Calculations on a (0001) slab in vacuum with 7 cation layers cleaved from bulk wurtzite GaN (space group P6_3mc) (2×2 cell, with 3 × (OH⁻ added on the positive face and H⁺ added on the negative face), doped with 1 Sc for Ga per 35 Å² cell, dopants in the middle layers) with r²SCAN+rVV10 (remark: not checked against measurements) yield a mean effective coordination number of Sc of 4.0, a mean bond length of Sc of 2.043 Å, a mean Bader charge of Sc of 1.88 e and a mean change in the bond vectors far from the dopants of 0.01 Å.